DFT results

rhombohedral TiCaO<sub>3</sub> in R-3; r2SCAN+U; ρ<sub>calc</sub>: 3.72 g/cm³; vs experiment: TiCaO3 (orthorhombic phase II, Pnma): density = 4.1 g/cm³ (298 K)